At the r2SCAN+rVV10 level, the etch step (*Ge)(*GeF)GeF2 + F(g) → (*GeF)GeF3 + *Ge• (F• breaking the Ge-Ge back bond; once the site has reacted with 1 F2) on Ge(110) whose top-layer Ge atoms each carry one F (cell area 1.36 nm²) shows a zero-point correction to the reaction energy (from the separated reactants to the product) of 0.06 eV.